First-principles data

Q: What does DFT-PBEsol give for cubic LuRuZn₄ (F4̄3m)?
A: The average DOS within approximately ±0.2 eV of the Fermi level is 0.612 states/eV per atom.

Q: What does HISS give for rhombohedral Ca₂Co₃Cd (R3̄m) (spins parallel)?
A: The average DOS within approximately ±0.2 eV of the Fermi level is 0.268 states/eV per atom, the spin polarization near the Fermi level is 59.63 % and the highest spin moment of any atom is 1.891 μ_B.

Task: estimate the SCAN+rVV10 result for Ir2Rh3Ag (P3m1).
Answer: average DOS within approximately ±0.2 eV of the Fermi level 1.087 states/eV per atom

Q: What does LAK give for cubic Ca₆AlSnO₂ (Fm3̄m)?
A: The average DOS within approximately ±0.2 eV of the Fermi level is 0.542 states/eV per atom.

Q: What does LDA+SOC give for orthorhombic WB (+1.6% uniaxial strain along [010])?
A: The average DOS within approximately ±0.2 eV of the Fermi level is 0.416 states/eV per atom and the mean Fermi speed is 6.250 10⁵ m/s.

Task: estimate the DFT-HSE06 result for tetragonal PrScSb (I4/mmm).
Answer: average DOS within approximately ±0.2 eV of the Fermi level 0.437 states/eV per atom, spin polarization near the Fermi level 55.09 % and highest spin moment of any atom 2.363 μ_B

Task: estimate the WC result for hexagonal Sc₂ZrO (P6₃/mmc).
Answer: average DOS within approximately ±0.2 eV of the Fermi level 0.833 states/eV per atom

Q: What does DFT-PBEsol give for rhombohedral Ti₂CoCuAl₄ (R3̄m) (-1% biaxial strain in the (11-20) plane)?
A: The average DOS within approximately ±0.2 eV of the Fermi level is 0.807 states/eV per atom, the energy relative to the unstrained structure is 1.519 meV atom⁻¹ and the mean biaxial stress (tension positive) is -1.831 GPa.